Computed values

formula	space group	system	theory	remark	result
SrRuO₃ (SRO)	I4/mcm, no. 140	point defect Al_Ru, x_Al = 25%	hybrid DFT (HSE06)	-	total spin magnetic moment of the cell 6.999 μB; largest local spin magnetic moment μ_spin 1.852 μB
RbBe4As3	P4/mmm	neutral As vacancy (4-fold site), 32-atom cell	DFT (PBEsol)	doubtful: the moment doesn't fit the electron count, so bands are partly filled on this k-mesh	total spin magnetic moment of the cell 0.705 μB; largest local spin magnetic moment μ_spin 0.051 μB
rock-salt lead(II) telluride	Fm3̄m, no. 225	point defect Nb_Pb, 1 out of 16	TM	doubtful: the moment doesn't fit the electron count, so bands are partly filled on this k-mesh	total spin magnetic moment of the cell 2.871 μB; largest local spin magnetic moment μ_spin 1.919 μB
tetragonal magnesium orthotitanate	-	point defect Mn_Ti, 1 out of 4	DFT (PBEsol)	-	total spin magnetic moment of the cell 3.001 μB; largest local spin magnetic moment μ_spin 2.742 μB
HfSnPtS₆	-	point defect Bi_Pt in a sheet, 1 out of 4	DFT (PBEsol)	doubtful	total spin magnetic moment of the cell 0.500 μB; largest local spin magnetic moment μ_spin 0.046 μB
CsRbCd₂P₂	P3̄m1, no. 164	point defect C_P, 1 out of 8	PBEsol+D3(BJ)	doubtful	total spin magnetic moment of the cell 0.405 μB; largest local spin magnetic moment μ_spin 0.038 μB
NaNiSO4F	C2/c	Ca substituting for Na, 1 in 4	DFT (r2SCAN)	not the ground state	total spin magnetic moment of the cell 7 μB; largest local spin magnetic moment μ_spin 1.546 μB
Mg2Cd3S4Te	I-4m2	Au substituting for Cd (next to 4 S), 1 in 15	DFT (r2SCAN)	-	total spin magnetic moment of the cell 1 μB; largest local spin magnetic moment μ_spin 0.170 μB
Ca₂VO₃	Immm, no. 71	neutral point defect v_O (site 2 of 2), calculated in a cell of 36 atoms	DFT (r2SCAN)	-	total spin magnetic moment of the cell 0.000 μB; largest local spin magnetic moment μ_spin 2.377 μB
Rb2KTlBr4	P2/m	neutral Rb vacancy (site 2 of 2), 32-atom cell	DFT (LDA)	doubtful	total spin magnetic moment of the cell 0.002 μB; largest local spin magnetic moment μ_spin 0.000 μB
InAl₇P₂As₆	Pm, no. 6	point defect Cd_Al (site 6 of 7), 1 out of 14	DFT (PBEsol)	doubtful: the moment doesn't fit the electron count, so bands are partly filled on this k-mesh	total spin magnetic moment of the cell 0.555 μB; largest local spin magnetic moment μ_spin 0.078 μB
LiZrPdIn	F-43m	neutral Zr-on-Pd antisite, 32-atom cell	mBEEF	doubtful: the moment doesn't fit the electron count, so bands are partly filled on this k-mesh	total spin magnetic moment of the cell 3.489 μB; largest local spin magnetic moment μ_spin 0.851 μB
AgCu2PS4	I-42m	Mn substituting for Cu, 1 in 8	r2SCAN+rVV10	-	total spin magnetic moment of the cell 4 μB; largest local spin magnetic moment μ_spin 3.721 μB
Sr2Sb2O7	Imma	N substituting for O (site 2 of 3), 1 in 28	WC	-	total spin magnetic moment of the cell 1 μB; largest local spin magnetic moment μ_spin 0.722 μB
wurtzite-stannite MgCu₂SiS₄	-	point defect Sb_Mg, 1 out of 4	DFT (r2SCAN)	-	total spin magnetic moment of the cell 1 μB; largest local spin magnetic moment μ_spin 0.327 μB
UOS (uranium oxysulphide)	P4/nmm, no. 129	point defect P_S, 1 out of 8	DFT (r2SCAN)	-	total spin magnetic moment of the cell 15 μB; largest local spin magnetic moment μ_spin 1.967 μB
Ba₃SnO	Imma, no. 74	neutral point defect V_O, calculated in a cell of 30 atoms	DFT (r2SCAN)	doubtful: the moment doesn't fit the electron count, so bands are partly filled on this k-mesh	total spin magnetic moment of the cell 1.127 μB; largest local spin magnetic moment μ_spin 0.029 μB
ZrMo₂O₈ (zirconium molybdate)	P3̄m1, no. 164	point defect Cu_Mo, x_Cu = 25%	PBEsol+SOC	doubtful: the moment doesn't fit the electron count, so bands are partly filled on this k-mesh	total spin magnetic moment of the cell 3.22 μB; largest local spin magnetic moment μ_spin 0.824 μB; magnitude of the largest atomic orbital magnetic moment 0.063 μB
LiInW₂O₈ (lithium indium tungstate)	C2/c, no. 15	point defect P_O (site 4 of 4), 1 out of 32	vdW-DF-C09	-	total spin magnetic moment of the cell 1 μB; largest local spin magnetic moment μ_spin 0.565 μB
TlCdZrF₇	Cmcm, no. 63	neutral point defect V_Tl, calculated in a cell of 40 atoms	r2SCAN+rVV10	-	total spin magnetic moment of the cell 1 μB; largest local spin magnetic moment μ_spin 0.404 μB
Sr₄HgSn₂	R3̄m, no. 166	point defect Bi_Sn, 1 out of 8	DFT (PBEsol)	doubtful	total spin magnetic moment of the cell 1 μB
ZnSe (zinc(II) selenide)	R3m, no. 160	neutral point defect V_Zn (site 2 of 4), calculated in a cell of 32 atoms	r2SCAN+D3(BJ)	doubtful	total spin magnetic moment of the cell 0.172 μB; largest local spin magnetic moment μ_spin 0.035 μB
cubic SrTiO3	Pm-3m	In substituting for Sr, 1 in 8	TASK	-	total spin magnetic moment of the cell 1 μB; largest local spin magnetic moment μ_spin 0.511 μB
ordered Ga₀.₆Al₀.₄N	Imm2, no. 44	point defect Cd_Ga (site 1 of 2), 1 out of 15	DFT (r2SCAN)	-	total spin magnetic moment of the cell 1 μB; largest local spin magnetic moment μ_spin 0.263 μB
grossite CA2	-	point defect Fe_Al (site 2 of 2), 1 out of 16	DFT (PBEsol)	-	total spin magnetic moment of the cell 5 μB; largest local spin magnetic moment μ_spin 3.658 μB
ordered Zr₀.₂₅Ti₀.₇₅Se₂	-	neutral point defect V_Ti in a sheet, calculated in a cell of 36 atoms	SCAN+rVV10	doubtful: the moment doesn't fit the electron count, so bands are partly filled on this k-mesh	total spin magnetic moment of the cell 1.5 μB; largest local spin magnetic moment μ_spin 0.368 μB
BaNi₂As₂O₈	R3̄, no. 148	point defect Ir_As, 1 out of 8	DFT (r2SCAN)	-	total spin magnetic moment of the cell 16 μB; largest local spin magnetic moment μ_spin 1.691 μB
SrGa₂S₄ (strontium thiogallate)	Cccm, no. 66	point defect As_S (site 1 of 2), 1 out of 32	DFT (r2SCAN)	-	total spin magnetic moment of the cell 1 μB; largest local spin magnetic moment μ_spin 0.410 μB
La2YLu3O9	P3m1	Sr substituting for Lu (site 2 of 3), 1 in 9	DFT (PBEsol)	-	total spin magnetic moment of the cell 1 μB; largest local spin magnetic moment μ_spin 0.157 μB
zinc-blende indium(III) phosphide	F4̄3m, no. 216	neutral point defect V_In, calculated in a cell of 32 atoms	DFT (PBEsol)	doubtful: the moment doesn't fit the electron count, so bands are partly filled on this k-mesh	total spin magnetic moment of the cell 1.889 μB; largest local spin magnetic moment μ_spin 0.183 μB
GaAl₅P₂As₄	P3m1, no. 156	neutral point defect V_Al (site 2 of 5), calculated in a cell of 48 atoms	r2SCAN+D3(BJ)-ATM	doubtful: the moment doesn't fit the electron count, so bands are partly filled on this k-mesh	total spin magnetic moment of the cell 1.222 μB; largest local spin magnetic moment μ_spin 0.307 μB
TiV₂MoO₆	R3, no. 146	point defect Ta_Ti, 1 out of 4	DFT (PBEsol)	doubtful	total spin magnetic moment of the cell 9 μB; largest local spin magnetic moment μ_spin 1.540 μB